Simulation summary

gas-phase protonolysis CuI + (CH3)3CNH2 → Cu((CH3)3CNH) + HI / ωB97X-D3(BJ) / r(Cu–N) for the bond formed in the first product: 1.83 angstrom / Cu–N Mayer bond order in the first product (new bond): 0.96 / q_Cu (Hirshfeld, product 1): 0.35 e / new H–I bond length in the second product: 1.61 angstrom / Mayer bond index for the H-I bond formed in the second product: 0.99
gas-phase reaction Cu(iPrNC(CH3)NiPr) + TiCl4 ⟶ CuCl + Ti(iPrNC(CH3)NiPr)Cl3, iPr-amd: N,N'-diisopropylacetamidinate / ωB97X-D3(BJ) / Cu–N interatomic distance for the bond that reacts in the first reactant: 2.02 angstrom / Mayer bond order of the reacting Cu-N bond in the first reactant: 0.97 / Hirshfeld charge of Cu in the first reactant: 0.36 e / Ti–Cl bond length (reacting bond, second reactant): 2.16 angstrom / second-reactant Mayer bond order for the Ti–Cl bond that undergoes reaction: 1.20 / Hirshfeld charge on Ti in the second reactant: 0.42 e